At the PET-MAD-S 1.6 (machine-learned potential) level, the (11-20) surface of BaPtSb (P-6m2) (9.2 Å film) shows a surface energy γ of 0.77 J m⁻².

At the MACE-MPA-0 (machine-learned potential) level, CaMn2Ge2(100) surface (I4/mmm) (7.9 Å thick) shows a surface energy γ of 1.23 J m⁻².

At the PBEsol level, CdBiS2Br(010) surface (C2/m) (4.0 Å thick) shows a surface energy γ of 0.23 J m⁻².

At the MEAM (force field) level, manganese metal(311) surface (Fm-3m) (13.6 Å thick) shows a surface energy γ of 1.53 J m⁻².

According to PBEsol, ordered Ge0.5Si0.5O2(100) surface (Cmmm) (15.3 Å thick) (remark: doubtful: it includes the strain energy of another functional's geometry) has a surface energy γ of 1.30 J m⁻².

According to PBEsol, the (10-10) surface of PdTe2 (P-3m1) (10.6 Å film) (remark: doubtful: it includes the strain energy of another functional's geometry) has a surface energy γ of 0.57 J m⁻².

According to r2SCAN, MoPt2-type VPt2(010) surface (7.6 Å thick) (remark: doubtful: it includes the strain energy of another functional's geometry) has a surface energy γ of 2.88 J m⁻².

At the rigid-ion Morse (force field) level, a (0001)-oriented surface of akimotoite (magnesium metasilicate) (R-3) (4.6 Å thick) shows a surface energy γ of 1.46 J m⁻².

At the PBE level, the (0001) surface of C40 NbSi2 (P6222) (10.9 Å film) (remark: doubtful: it includes the strain energy of another functional's geometry) shows a surface energy γ of 2.28 J m⁻².

According to LDA, the (110) surface of GeSe2 (I-42d) (10.7 Å film) (remark: doubtful: it includes the strain energy of another functional's geometry) has a surface energy γ of 0.64 J m⁻².

At the r2SCAN level, L10 IrV(110) surface (P4/mmm) (7.7 Å thick) (remark: doubtful: it includes the strain energy of another functional's geometry) shows a surface energy γ of 3.26 J m⁻².

According to PET-OMAD-S (machine-learned potential), the (001) surface of Na4OBr2 (I4/mmm) (21.8 Å film) has a surface energy γ of 0.17 J m⁻².

According to LDA, Si2CGe(11-20) surface (R3m) (8.4 Å thick) (remark: doubtful: it includes the strain energy of another functional's geometry) has a surface energy γ of 0.82 J m⁻².

At the PBE level, the (010) surface of Ni2CuAl3 (Cmmm) (6.1 Å film) (remark: doubtful: it includes the strain energy of another functional's geometry) shows a surface energy γ of 1.46 J m⁻².

At the PBEsol level, the (111) surface of antifluorite Li2Te (Fm-3m) (14.9 Å film) shows a surface energy γ of 0.27 J m⁻².

At the PET-MAD-S 1.6 (machine-learned potential) level, PbSn4SeTe4(100) surface (I4mm) (6.8 Å thick) shows a surface energy γ of 0.41 J m⁻².

At the MACE-MPA-0 (machine-learned potential) level, γ-molybdenum monocarbide(11-20) surface (8.7 Å thick) shows a surface energy γ of 3.20 J m⁻².

In the lab, Ag (Fm-3m) shows a mean surface energy of 1.14 J/m². According to PBEsol, the (001) surface of Ag (Fm-3m) (12.0 Å film) (remark: doubtful: it includes the strain energy of another functional's geometry) has a surface energy γ of 1.09 J m⁻².

At the LDA level, SrCdF4(11-20) surface (R-3m) (7.9 Å thick) (remark: doubtful: it includes the strain energy of another functional's geometry) shows a surface energy γ of 0.63 J m⁻².

According to PBE, hexagonal lutetium disilicide(11-20) surface (8.2 Å thick) has a surface energy γ of 0.59 J m⁻².

At the PBEsol level, NiMg(110) surface (Pm-3m) (10.6 Å thick) shows a surface energy γ of 1.35 J m⁻².

At the PET-OMat-S (machine-learned potential) level, 6H-zinc(II) sulfide(10-10) surface (4.4 Å thick) shows a surface energy γ of 0.73 J m⁻².

According to PBE, MoCrC2(10-10) surface (P-3m1) (9.7 Å thick) (remark: doubtful: it includes the strain energy of another functional's geometry) has a surface energy γ of 2.12 J m⁻².

According to LDA, ordered AlP0.6As0.4(11-20) surface (R3m) (5.9 Å thick) (remark: doubtful: it includes the strain energy of another functional's geometry) has a surface energy γ of 1.08 J m⁻².

At the r2SCAN level, silver(I) sulfide(010) surface (Cmcm) (3.5 Å thick) shows a surface energy γ of 0.21 J m⁻².

According to PBEsol, Ge3STe2(010) surface (Cm) (8.1 Å thick) has a surface energy γ of 0.32 J m⁻².

At the PBE level, CsInTe3(010) surface (P21/c) (19.9 Å thick) (remark: doubtful: it includes the strain energy of another functional's geometry) shows a surface energy γ of 0.06 J m⁻².

According to PBE, the (010) surface of CdZn3O4 (Cm) (5.0 Å film) (remark: doubtful: it includes the strain energy of another functional's geometry) has a surface energy γ of 0.98 J m⁻².

At the Stillinger-Weber (force field) level, Cd2ZnS2Se(100) surface (I-4m2) (8.1 Å thick) shows a surface energy γ of 0.92 J m⁻².

According to WC, In2GaAl2P5(010) surface (Cm) (6.0 Å thick) (remark: doubtful: it includes the strain energy of another functional's geometry) has a surface energy γ of 0.91 J m⁻².

According to PBE, fcc ruthenium metal(111) surface (13.0 Å thick) (remark: doubtful: it includes the strain energy of another functional's geometry) has a surface energy γ of 2.49 J m⁻².

According to PBEsol, the (010) surface of Ga3Al2As5 (Cm) (6.0 Å film) has a surface energy γ of 0.78 J m⁻².